Calculated properties

We ran r2SCAN on A15 V3Rh and found that its wavelength (dip in reflectance) is 390 nm and its reflectance (dip in reflectance) is 53 %. We ran r2SCAN on YbPtSn in P-62m and found that its wavelength (dip in reflectance) is 400 nm and its reflectance (dip in reflectance) is 40 %. When Pd2Zn3In in P6/mmm is calculated with r2SCAN, the wavelength (dip in reflectance) is 620 nm and the reflectance (dip in reflectance) is 48 %. We ran r2SCAN on ErTiGe in P4/nmm and found that its wavelength (dip in reflectance) is 700 nm and its reflectance (dip in reflectance) is 41 %. When BaSi6 in Im-3m is calculated with r2SCAN, the wavelength (dip in reflectance) is 670 nm and the reflectance (dip in reflectance) is 23 %. We ran r2SCAN on Ba2Zn3In5 in P-4m2 and found that its wavelength (dip in reflectance) is 480 nm and its reflectance (dip in reflectance) is 58 %. When lanthanum ditelluride in Pma2 is calculated with r2SCAN+rVV10, the wavelength (dip in reflectance) is 550 nm and the reflectance (dip in reflectance) is 31 %. We ran r2SCAN on Sr2Ag3Sn4Ge in P-4m2 and found that its wavelength (dip in reflectance) is 600 nm and its reflectance (dip in reflectance) is 51 %. We ran r2SCAN on Ba2PdCu in P21/m and found that its wavelength (dip in reflectance) is 510 nm and its reflectance (dip in reflectance) is 40 %. We ran r2SCAN+rVV10 on BaAuSb in P63/mmc and found that its wavelength (dip in reflectance) is 400 nm and its reflectance (dip in reflectance) is 33 %. When W2Be17 in R-3m is calculated with r2SCAN, the wavelength (dip in reflectance) is 390 nm and the reflectance (dip in reflectance) is 41 %. We ran r2SCAN on Y2MgZn3Ga4 in P-4m2 and found that its wavelength (dip in reflectance) is 480 nm and its reflectance (dip in reflectance) is 55 %. When Zr2Ta3W in R-3m is calculated with r2SCAN, the wavelength (dip in reflectance) is 650 nm and the reflectance (dip in reflectance) is 54 %. We ran r2SCAN on Sc3Hf2TaN6 in C2/m and found that its wavelength (dip in reflectance) is 400 nm and its reflectance (dip in reflectance) is 9 %. We ran r2SCAN on Hf4Rh3Zn in I4/mmm and found that its wavelength (dip in reflectance) is 420 nm and its reflectance (dip in reflectance) is 35 %. We ran r2SCAN on MgPtGa4 in Cmcm and found that its wavelength (dip in reflectance) is 660 nm and its reflectance (dip in reflectance) is 66 %.